Q: What does rev-vdW-DF2 give for orthorhombic NiCu2Pt6WMo2 in Amm2 (remark: doubtful: it includes the strain energy of another functional's geometry)?
A: The formation energy is -0.26 eV/atom.

Task: estimate the r²SCAN result for rhombohedral AlZn2Ba in R3m.
Answer: formation energy -0.21 eV/atom

Task: estimate the PET-MAD-S 1.6+D3(BJ) (machine-learned potential) result for orthorhombic K2SBr3Cl3 in Fmm2.
Answer: formation energy -1.20 eV/atom

Task: estimate the vdW-DF3-opt2 result for orthorhombic SnIr2 in Pnma (remark: doubtful: it includes the strain energy of another functional's geometry).
Answer: formation energy 0.04 eV/atom

Q: What does r²SCAN give for Au3Ag2BiIn2 in Fmmm (remark: doubtful: it includes the strain energy of another functional's geometry)?
A: The formation energy is -0.01 eV/atom.

Task: estimate the PET-OMat-S (machine-learned potential) result for Rb2CuAuBr6 in I4/mmm.
Answer: formation energy -1.02 eV/atom

Q: What does HSE06 give for In7Te10 in R32?
A: The formation energy is -0.45 eV/atom.

Q: What does LDA give for Cr2Co in I4/mmm (remark: doubtful: it includes the strain energy of another functional's geometry)?
A: The formation energy is 0.06 eV/atom.